compound	symmetry	theory	G_H [GPa]	VRH Young's modulus [GPa]	frequency of the highest optical mode at Γ in the computed cell [cm-1]	ΔE_mix vs. C2/m Ba2Bi2O2S3 and C2/m Ba2Bi2O2Te3 [meV atom⁻¹]	Voigt-Reuss-Hill Poisson ratio ν_VRH	longitudinal sound velocity v_l (polycrystalline) [km s⁻¹]
Ba2Bi2O2Te2S	C2/m, no. 12	HSE12s	20.85	52.82	542.5	-12.00	0.267	3.155